compound; system; functional; remark; length of the shortest S–O bond at the defect center [Å]; net μ_spin [μ_B]
baddeleyite-type hafnia; S_{O}-Y_{Hf} associate, C1-symmetric defect at the 3-fold O site, q = +3; r²SCAN; "the structure may be metastable in r2SCAN; may depend on the cell's size and k-points"; 1.643; 0